{"compound": "titanium dioxide(0 0 1) surface", "space_group": "Pnma, #62", "system": "film 13.6 angstroms in thickness", "experimental value": "TiO2 (rutile, P42/mnm): mean surface energy = 2.2 J/m² (surface enthalpy)", "method": "WC", "remark": "doubtful: it includes the strain energy of another functional's geometry", "surface energy [J/m2]": 0.81}
{"compound": "CaPdNiP2(1 0 0) surface", "space_group": "I-4m2, #119", "system": "film 8.0 angstroms in thickness", "method": "MS-B86bl", "remark": "doubtful: it includes the strain energy of another functional's geometry", "surface energy [J/m2]": 0.96}
{"compound": "Mg2CuInS4", "space_group": "I-42m", "system": "(100) surface, 11.2 Å film", "method": "DFT (r2SCAN)", "surface energy [J/m2]": 1.24}
{"compound": "InAlBSb3(0 1 0) surface", "space_group": "Imm2, #44", "system": "film 8.3 angstroms in thickness", "method": "PET-MAD-S 1.6 (machine-learned potential)", "surface energy [J/m2]": 0.55}
{"compound": "Cd4ZnS4Te(0 1 0) surface", "space_group": "Imm2, #44", "system": "film 8.3 angstroms in thickness", "method": "r2SCAN+rVV10", "surface energy [J/m2]": 0.49}
{"compound": "Ni4Si", "space_group": "I4/m", "system": "(110) surface, 7.7 Å film", "method": "PET-OMAD-S (machine-learned potential)", "surface energy [J/m2]": 2.64}
{"compound": "delafossite YCuO2", "space_group": "R-3m", "system": "(10-10) surface, 6.1 Å film", "method": "DFT (r2SCAN)", "remark": "doubtful: it includes the strain energy of another functional's geometry", "surface energy [J/m2]": 1.75}
{"compound": "Au4Ag3In2(1 0 0) surface", "space_group": "C2/m, #12", "system": "film 8.8 angstroms in thickness", "method": "rev-vdW-DF2", "remark": "doubtful: it includes the strain energy of another functional's geometry", "surface energy [J/m2]": 0.98}
{"compound": "TiAl5(0 1 0) surface", "space_group": "Cmmm, #65", "system": "film 12.5 angstroms in thickness", "method": "DFT (r2SCAN)", "surface energy [J/m2]": 1.04}
{"compound": "Cd2HgS2Se(0 1 0) surface", "space_group": "Imm2, #44", "system": "film 8.4 angstroms in thickness", "method": "Stillinger-Weber (force field)", "surface energy [J/m2]": 0.78}
{"compound": "YRhBi2(1 0 0) surface", "space_group": "P4/nmm, #129", "system": "film 11.3 angstroms in thickness", "method": "PET-MAD-S 1.6 (machine-learned potential)", "surface energy [J/m2]": 0.66}
{"compound": "NbFeGe(0 1 0) surface", "space_group": "Pnma, #62", "system": "film 3.8 angstroms in thickness", "method": "HSE12s", "remark": "doubtful: it includes the strain energy of another functional's geometry", "surface energy [J/m2]": 2.39}
{"compound": "Sr5CaO6(0 1 0) surface", "space_group": "C2/m, #12", "system": "film 5.4 angstroms in thickness", "method": "MACE-MPA-0 (machine-learned potential)", "surface energy [J/m2]": 1.18}
{"compound": "MgSc2Pt2", "space_group": "P4/mbm", "system": "(100) surface, 7.5 Å film", "method": "DFT (PBEsol)", "surface energy [J/m2]": 1.63}
{"compound": "MgCd3S3Se", "space_group": "P3m1", "system": "(11-20) surface, 10.4 Å film", "method": "DFT (PBEsol)", "surface energy [J/m2]": 0.40}
{"compound": "YPt2In(0 1 0) surface", "space_group": "P2_1/m, #11", "system": "film 10.9 angstroms in thickness", "method": "PET-MAD-S 1.6 (machine-learned potential)", "surface energy [J/m2]": 1.36}
{"compound": "Heusler ScPd2In(1 1 0) surface", "space_group": "Fm-3m, #225", "system": "film 6.9 angstroms in thickness", "method": "PET-OMAD-S (machine-learned potential)", "surface energy [J/m2]": 1.21}
{"compound": "Ba2Y2O5(0 1 0) surface", "space_group": "C2/m, #12", "system": "film 8.5 angstroms in thickness", "method": "DFT (PBEsol)", "surface energy [J/m2]": 0.77}
{"compound": "WPt8(0 0 1) surface", "space_group": "I4/mmm, #139", "system": "film 3.9 angstroms in thickness", "method": "optPBE-vdW", "remark": "doubtful: it includes the strain energy of another functional's geometry", "surface energy [J/m2]": 2.01}
{"compound": "La3Al4Ge2", "space_group": "C2/m", "system": "(010) surface, 6.5 Å film", "method": "DFT (r2SCAN)", "remark": "doubtful: it includes the strain energy of another functional's geometry", "surface energy [J/m2]": 1.18}
{"compound": "Sr2TiO3F2", "space_group": "P4/nmm", "system": "(100) surface, 9.4 Å film", "method": "BEEF-vdW", "remark": "doubtful: it includes the strain energy of another functional's geometry", "surface energy [J/m2]": 0.65}
{"compound": "HfTiSi4", "space_group": "Pmma", "system": "(100) surface, 9.0 Å film", "method": "DFT (LDA)", "remark": "doubtful: it includes the strain energy of another functional's geometry", "surface energy [J/m2]": 1.94}
{"compound": "ScTiIr(0 1 0) surface", "space_group": "Pnma, #62", "system": "film 8.6 angstroms in thickness", "method": "DFT (r2SCAN)", "surface energy [J/m2]": 1.93}
{"compound": "CaMgLa2(1 1 0) surface", "space_group": "P4mm, #99", "system": "film 13.0 angstroms in thickness", "method": "hybrid DFT (HSE06)", "remark": "doubtful: it includes the strain energy of another functional's geometry", "surface energy [J/m2]": 0.64}